Calculated properties

KCoCl3 (R-3c) by r²SCAN+U -> theoretical Eg 3.26 eV
Ba2SiS4 (Pnma) by r²SCANh -> heat of formation -1.93 eV atom⁻¹
Ni4O5 (C2/m) by r2SCAN -> site magnetic moment (max.) 1.76 μ_B, Js 0.27 T, Fermi-level spin polarization magnitude 99 %, lowest energy among non-FM spin configurations, referenced to FM -143 meV per magnetic atom
Li2WO4 (I-42d) by PBE -> magnetic moment per atom 0.00 μB per atom
SrEu(CO3)2 (Pm) by r²SCAN+rVV10 -> atomic volume 12.9 Å^3/atom
Cs5Bi3B2S10 (P2/m) by r²SCAN+rVV10 -> density ρ 4.66 g/cm³, energy above the lowest-energy combination of other phases 23 meV/atom, crystal binding energy relative to isolated atoms 3.70 eV atom⁻¹
CaY2Te4 (P-3m1), no spin by r²SCAN+rVV10 -> density ρ 5.08 g/cm³, crystal binding energy relative to isolated atoms 4.69 eV atom⁻¹
Eu2CuGaSn2 (P3m1) by r²SCAN+rVV10 -> G-modulus 29.7 GPa, E-modulus 73.5 GPa